Within WC, Si3GeC4 (space group P-43m) (remark: doubtful: it includes the strain energy of another functional's geometry) is found to have an energy of mixing ΔE_mix (reference states: SiC and GeC, both in space group F4̄3m) of 7.976 meV/atom.
cubic ordered Si₀.₂₅Ge₀.₇₅C (space group #215) was studied in PET-OMAD-S (machine-learned potential), where its energy of mixing ΔE_mix (reference states: SiC and GeC, both in space group F4̄3m) equals 10.59 meV/atom.